Simulation summary

Compound & System & Theory & Remark & Result \\
\hline
grain-boundary O in fcc Cu (Σ13 symmetric tilt, plane (510), axis [001]) & interstitial solute, areal density 3.07 nm⁻² & LAK + Landauer transport & the same calculation in r2SCAN missed its lab check on pure metals' clean boundaries; may not be converged & added area-specific resistance vs. the undoped boundary 0.412 fΩ m²; Sharvin-corrected specific resistance 0.527 fΩ m²; electron reflection coefficient R (mean) 37.3 %; G/A (Landauer) 0.7067 ×10¹⁵ S/m² \\
Ni substituting for Si at the asymmetric 104° grain boundary (2 -3 5)/(-1 0 -1) in MnP-type NiSi & antisite coverage 3.16 atoms/nm², most stable arrangement identified & PBEsol + Landauer transport & the same calculation in r2SCAN missed its lab check on pure metals' clean boundaries; includes any change in the boundary's own structure; a lower structure may exist; may not be converged & added area-specific resistance vs. the undoped boundary -0.095 fΩ m² \\
Ni at the (11-22)[1-100] symmetric tilt boundary in hexagonal close-packed Ru & on Ru sites, solute coverage 1.06 atoms/nm² & r²SCAN + Landauer transport & this method missed its lab check on pure metals' clean boundaries; may not be converged & added area-specific resistance vs. the undoped boundary 0.034 fΩ m²; Sharvin-corrected specific resistance 0.426 fΩ m²; electron reflection coefficient R (mean) 41.7 %; G/A (Landauer) 0.9795 ×10¹⁵ S/m² \\
Ru solute at the Ir Σ5(210)[001] STGB (fcc) & on Ir sites, solute coverage 6.05 atoms/nm² & r²SCAN + Landauer transport & this method missed its lab check on pure metals' clean boundaries; the solute hardly binds there; the solute's site lies off the boundary plane; may not be converged & added area-specific resistance vs. the undoped boundary 0.122 fΩ m²; Sharvin-corrected specific resistance 0.578 fΩ m²; electron reflection coefficient R (mean) 54.3 %; G/A (Landauer) 0.9386 ×10¹⁵ S/m² \\
Si-doped Σ3 (110) twist grain boundary of bcc Mo & on Mo sites, solute coverage 1.19 atoms/nm² & r²SCAN + Landauer transport & this method missed its lab check on pure metals' clean boundaries; may not be converged & added area-specific resistance vs. the undoped boundary 0.123 fΩ m²; Sharvin-corrected specific resistance 0.883 fΩ m²; electron reflection coefficient R (mean) 50.5 %; G/A (Landauer) 0.5723 ×10¹⁵ S/m² \\
θ-CuAl2 (101)[010] symmetric tilt grain boundary with Ru replacing Al & GB solute coverage = 1.08 atoms nm⁻² & PBEsol + Landauer transport & the same calculation in r2SCAN missed its lab check on pure metals' clean boundaries; a lower structure of the clean boundary exists; may not be converged & added area-specific resistance vs. the undoped boundary 0.093 fΩ m²; Sharvin-corrected specific resistance 0.730 fΩ m²; electron reflection coefficient R (mean) 42.5 %; G/A (Landauer) 0.5818 ×10¹⁵ S/m² \\
S-on-Ni substitutional defect at a CsCl-type NiAl Σ5 (210)[001] symmetric tilt CSL boundary & GB solute coverage = 5.45 atoms nm⁻² & LAK + Landauer transport & the same calculation in r2SCAN missed its lab check on pure metals' clean boundaries; the solute changed the boundary's structure; may not be converged & added area-specific resistance vs. the undoped boundary 1.13 fΩ m²; Sharvin-corrected specific resistance 1.98 fΩ m²; electron reflection coefficient R (mean) 66.7 %; G/A (Landauer) 0.3369 ×10¹⁵ S/m² \\
Ti at the grain boundary of a Σ5 (001) twist bicrystal of fcc Rh & on Rh sites, solute coverage 2.77 atoms/nm² & PBEsol + Landauer transport & the same calculation in r2SCAN missed its lab check on pure metals' clean boundaries; the solute changed the boundary's structure; may not be converged & added area-specific resistance vs. the undoped boundary 0.103 fΩ m²; Sharvin-corrected specific resistance 0.524 fΩ m²; electron reflection coefficient R (mean) 55.3 %; G/A (Landauer) 1.056 ×10¹⁵ S/m² \\
symmetric (210)[001] tilt GB (Σ = 5) in L1_2-phase Al3Sc decorated with H interstitials & GB solute coverage = 0.89 atoms nm⁻² & LAK + Landauer transport & the same calculation in r2SCAN missed its lab check on pure metals' clean boundaries; may not be converged & added area-specific resistance vs. the undoped boundary 0.11 fΩ m²; Sharvin-corrected specific resistance 1.67 fΩ m²; electron reflection coefficient R (mean) 49.0 %; G/A (Landauer) 0.2930 ×10¹⁵ S/m² \\
H at the asymmetric 82° grain boundary (-1 3 -2)/(-1 0 1) in C54 TiSi2 & lowest arrangement found, 4.97 solute atoms per nm², with a the shortest axis and c the longest & LAK + Landauer transport & the same calculation in r2SCAN missed its lab check on pure metals' clean boundaries & added area-specific resistance vs. the undoped boundary 0.1 fΩ m²; Sharvin-corrected specific resistance 2.07 fΩ m²; average reflection probability R for electrons incident from the (-1 3 -2) grain 56.5 %; average reflection probability R for electrons incident from the (-1 0 1) grain 57.5 %; G/A (Landauer) 0.2756 ×10¹⁵ S/m² \\
Mg substituting for Si at the Σ11 (113)[1-10] symmetric tilt grain boundary in fluorite CoSi2 & 2.13 solute atoms per nm² & LAK + Landauer transport & the same calculation in r2SCAN missed its lab check on pure metals' clean boundaries; may not be converged & added area-specific resistance vs. the undoped boundary -0.57 fΩ m²; Sharvin-corrected specific resistance 1.49 fΩ m²; electron reflection coefficient R (mean) 54.3 %; G/A (Landauer) 0.3641 ×10¹⁵ S/m² \\
B at the Σ3 (111)[1-10] symmetric tilt grain boundary in bcc W & interstitial, 1.44 solute atoms per nm² & PBEsol + SOC + Landauer transport & the same calculation in r2SCAN missed its lab check on pure metals' clean boundaries; may not be converged & added area-specific resistance vs. the undoped boundary -0.070 fΩ m²; Sharvin-corrected specific resistance 1.37 fΩ m²; electron reflection coefficient R (mean) 52.1 %; G/A (Landauer) 0.3791 ×10¹⁵ S/m² \\
Mn substituting for Ru at the Σ5 (310)[001] symmetric tilt grain boundary in CsCl-type RuAl & 1.18 solute atoms per nm² & r²SCAN + Landauer transport & this method missed its lab check on pure metals' clean boundaries; what a magnetic solute adds depends strongly on the functional; may not be converged & added area-specific resistance vs. the undoped boundary -0.15 fΩ m²; Sharvin-corrected specific resistance 2.25 fΩ m²; electron reflection coefficient R (mean) 74.6 %; G/A (Landauer) 0.3320 ×10¹⁵ S/m² \\
interstitial B at the (112)[1-10] symmetric tilt grain boundary in C11b MoSi2 & GB solute coverage = 4.89 atoms nm⁻² & r²SCAN + Landauer transport & this method missed its lab check on pure metals' clean boundaries; the functionals differ widely on the added resistance; may not be converged; sensitive to the cell, as the crystal has few channels & added area-specific resistance vs. the undoped boundary -2.1 fΩ m²; Sharvin-corrected specific resistance 12.8 fΩ m²; electron reflection coefficient R (mean) 62.5 %; G/A (Landauer) 0.04885 ×10¹⁵ S/m² \\